| Crystal | Space group | System | Theory | Result | measured |
|---|---|---|---|---|---|
| SiAsSe | Pnna | - | HSE06+D3 | net magnetization 0.00 μB/atom | - |
| tetragonal AlCd$_2$AgTe$_4$ | I-42m, #121 | - | r2SCAN+rVV10 | volumetric mass density 5.58 g/cc; ΔE vs. competing phases 1 meV atom⁻¹; cohesive energy 2.91 eV/atom | - |
| Ca3As2 | Fddd | no spin | r²SCAN | volumetric mass density 2.60 g/cc; cohesive energy 3.63 eV/atom | Ca3As2 (phase not stated): density 3.031 g/cm³ (298 K) |
| rhombohedral SnZnLiSbO$_6$ | R3, #146 | - | r2SCAN+rVV10 | G 95 GPa; E-modulus 241 GPa | - |
| cubic Cs$_2$TeF$_6$ | Fm-3m, #225 | - | r2SCAN+rVV10 | bulk modulus B 17 GPa | - |
| triclinic Sn$_5$MgCa$_4$F$_{30}$(-211) surface | P-1, #2 | atoms: as cut, against: CdTe | r2SCAN+rVV10 | ionization energy (IE) calculated with a semilocal XC functional 10.82 eV; electron affinity (semilocal DFT) 4.67 eV; conduction-band discontinuity ΔE$_C$ with respect to CdTe (no hybrid-functional correction) -0.34 eV; hole barrier ΔE$_v$ from CdTe with a semi-local functional 5.32 eV; minimum band offset relative to CdTe (semilocal DFT) -0.34 eV | - |
| cubic Ti$_{12}$SiO$_4$N$_{12}$ | I-43m, #217 | face: (1 0 0) | r2SCAN, with faces that a learned potential relaxed and DFT didn't | energy of formation of a 5 nm nanocrystal based on surface slabs optimised with an ML potential instead of DFT -1.971 eV/atom | - |
| Cs2Ba4Ag20Au3 | R3m | - | r2SCAN+rVV10 | volumetric mass density 8.42 g/cc; ΔE vs. competing phases 58 meV atom⁻¹; cohesive energy 3.08 eV/atom; electronic density of states at the Fermi level N(E$_F$) 0.53 per eV per atom | - |
| TbCu2Si2 | I4/mmm, tetragonal | (114) face | r²SCAN | work function Φ 4.01 eV | - |
| tetragonal AlIr$_2$Mg(103) surface | P4/mmm, #123 | - | r²SCAN | work function Φ 4.43 eV | - |
| orthorhombic Cd$_2$O$_4$C | Pnma, #62 | - | HSE06 | calculated band-gap energy 3.29 eV | - |
| orthorhombic AlZr$_3$N | Cmcm, #63 | - | r²SCAN | G 98 GPa; E-modulus 240 GPa | - |